formula & symmetry & theory & remark & result \\
\hline
InBSb2 & Pmm2 & DFT (PBEsol) & - & ΔEf 0.91 eV atom⁻¹ \\
Cd6 S5 Se1 & No. 157 & r²SCAN+D3(BJ) & - & static εr 8.9 \\
Al1 In5 Sb6 & No. 146 & PBE0 & - & calculated electronic band gap 1.19 eV \\
As1 P1 S4 Y6 & No. 12 & PET-OMat-S (machine-learned potential) & - & Voigt–Reuss–Hill shear modulus 46.25 GPa; E_VRH 117.7 GPa; highest phonon frequency at q = 0 for the cell used in the calculation 291.2 1/cm; excess enthalpy over a mechanical mixture of P-3m1 Y3AsS2 and P-3m1 Y3PS2 1.156 meV/atom; VRH Poisson's ratio 0.272; longitudinal wave speed cL in a polycrystal 5.532 km s⁻¹ \\
C1 N3 Ti3 W1 & No. 123 & DFT (PBEsol) & - & C33 719.6 GPa; C44 169.5 GPa; VRH Poisson's ratio 0.245; longitudinal wave speed cL in a polycrystal 8.418 km s⁻¹; S-wave velocity of the polycrystalline material 4.891 km s⁻¹; elastic Debye temperature θD 761.6 K \\
Hg4ZnSeTe4 & R3m & Stillinger-Weber (force field) & without LO-TO splitting & highest phonon wavenumber at q = 0 (without LO–TO splitting) 264 1/cm \\
C4 Mn2 Mo1 Si1 & No. 156 & PET-OMat-S (machine-learned potential) & without LO-TO splitting & highest phonon wavenumber at q = 0 (without LO–TO splitting) 781 1/cm \\
Ag1 Ca1 Ni2 Zn2 & No. 164 & MACE-MPA-0 (machine-learned potential) & - & minimum optical phonon frequency ω_min at the Γ point (imaginary modes negative) 83.51 1/cm \\